{"formula": "SnSi5", "sg": "P3m1", "case": "As substituting for Si (site 2 of 5), 1 in 20", "xc": "r2SCAN+rVV10", "substitution energy E_sub [eV]": 0.39}
{"formula": "fluorite-type strontium chloride", "sg": "Fm-3m, No. 225", "case": "Ca_Sr, substituted fraction x = 1/16", "xc": "DFT-PBE", "substitution energy E_sub [eV]": 0.59}
{"formula": "K5 Te3", "sg": "P-1, No. 2", "case": "P_Te (10-fold site), substituted fraction x = 1/12", "xc": "DFT-r2SCAN", "remark": "doubtful: it includes the strain energy of another functional's geometry", "substitution energy E_sub [eV]": 2.95}
{"formula": "WGe2 (tungsten digermanide)", "sg": "I4/mmm, No. 139", "case": "Al_Ge, substituted fraction x = 1/18", "xc": "optB86b-vdW", "remark": "doubtful: it includes the strain energy of another functional's geometry", "substitution energy E_sub [eV]": -0.60}
{"formula": "La1 O6 Sc1 Y2", "sg": "R3, No. 146", "case": "Ca_Y (site 2 of 2), substituted fraction x = 1/6", "xc": "MACE-MPA-0 (machine-learned potential)", "substitution energy E_sub [eV]": 2.42}
{"formula": "Mo1 Se4 Ta1", "sg": "P-6m2, No. 187", "case": "W_Mo, -0.75% biaxial strain in the (0001) plane, 1/4 doping", "xc": "DFT (LDA)", "remark": "doubtful: it includes the strain energy of another functional's geometry", "substitution energy E_sub [eV]": 0.36}
{"formula": "MgZnO2", "sg": "C2/m", "case": "P substituting for O (next to 3 Mg and 3 Zn), 1 in 16", "xc": "DFT-PBEsol", "substitution energy E_sub [eV]": 7.01}
{"formula": "Al1 Ga2 Sb3", "sg": "P3m1, No. 156", "case": "Si_Al, substituted fraction x = 1/4", "xc": "SevenNet-l3i5 (machine-learned potential)", "substitution energy E_sub [eV]": 0.85}